Calculated properties

monoclinic Al₂Ga₂P₃Sb (Pm)
functional: GFN1-xTB (tight binding)
elastic Debye temperature: 354.5 K

beta-cobalt
functional: PBEsol
elastic Debye temperature: 534.1 K
observed: Debye temperature 410 K (cubic)

orthorhombic tellurium (Pmma)
functional: PBE
elastic Debye temperature: 122.5 K
observed: Te (trigonal, P3121): Debye temperature 153 K

WN (P-6m2), on the lattice of TaN
functional: PBEsol
elastic Debye temperature: 455.2 K

TaCo2Al (P4/mmm)
functional: PBE
elastic Debye temperature: 416.1 K

rhombohedral MgO₆Sn₂Zn (R3)
functional: r²SCAN
elastic Debye temperature: 494.9 K

In2Al2P3Sb (Pm)
functional: LDA
elastic Debye temperature: 322.8 K

cubic Mo₂NbTa (Fm3̄m)
functional: PBEsol
elastic Debye temperature: 365.8 K

tetragonal cadmium tin arsenide (P4̄m2)
functional: PBE+D3(BJ)
elastic Debye temperature: 211.0 K
observed: CdSnAs2 (I-42d): Debye temperature 223 K (from elastic constants)

CaSrSn2O6 (Fm-3m)
functional: MACE-MPA-0+D3(BJ) (machine-learned potential)
elastic Debye temperature: 546.7 K

wurtzite cadmium telluride
functional: PBE
elastic Debye temperature: 157.3 K
observed: CdTe (cubic, F-43m): Debye temperature 160 K

tetragonal AlMg (P4/mmm)
functional: PBEsol
elastic Debye temperature: 476.8 K

hexagonal C₂NbTa (P6̄m2)
functional: PBEsol
elastic Debye temperature: 552.7 K

orthorhombic As₂GaIn₃Sb₂ (Pmm2)
functional: PET-MAD-S 1.6 (machine-learned potential)
elastic Debye temperature: 227.4 K

rhombohedral AsILuRb (R3m)
functional: PBE+D3(BJ)
elastic Debye temperature: 181.2 K

orthorhombic calcium chloride (Pnnm)
functional: PBEsol
elastic Debye temperature: 258.4 K

rhombohedral AlGa₃O₆ (R3)
functional: r²SCAN
elastic Debye temperature: 698.4 K

orthorhombic BaO₆SnZr₂ (Pmm2)
functional: r²SCAN
elastic Debye temperature: 442.3 K

tetragonal AlC₂Zr (P4/mmm)
functional: r²SCAN
elastic Debye temperature: 675.3 K

wurtzite InAs (P63mc)
functional: revPBE
remark: doubtful
elastic Debye temperature: 227.8 K
observed: InAs (sphalerite, F-43m): Debye temperature 249 K (0 K)

monoclinic Ag₂As₂Cs₃K (Pm)
functional: PBE
elastic Debye temperature: 113.4 K

monoclinic As₂In₄PSb (Cm)
functional: PBE
remark: doubtful
elastic Debye temperature: 229.3 K

TiNbC2 (P4/mmm)
functional: PBEsol
elastic Debye temperature: 859.4 K

tetragonal Al₂InSb₃ (I4̄m2)
functional: PBEsol
elastic Debye temperature: 245.8 K

MnAs4 (P-1)
functional: PET-OMat-S (machine-learned potential)
elastic Debye temperature: 380.4 K

face-centered cubic titanium
functional: PET-OMat-S (machine-learned potential)
elastic Debye temperature: 352.7 K
observed: Ti (phase not stated): Debye temperature 420 K (calorimetric, from low-temperature heat capacity)

orthorhombic AsGa₄P₂Sb (Amm2)
functional: GFN1-xTB (tight binding)
elastic Debye temperature: 297.8 K

orthorhombic Si₃Sn (Cmcm)
functional: PET-OMat-S (machine-learned potential)
elastic Debye temperature: 405.2 K

wurtzite aluminum antimonide
functional: PBEsol
elastic Debye temperature: 278.7 K
observed: AlSb (F-43m): Debye temperature 292 K

cubic MnZn₃ (Pm3̄m)
functional: PBEsol
remark: not the ground state
elastic Debye temperature: 384.5 K

B2 NiAl (Pm-3m)
functional: PBEsol
elastic Debye temperature: 529.9 K

TaMoN (R3m)
functional: PBE
elastic Debye temperature: 346.4 K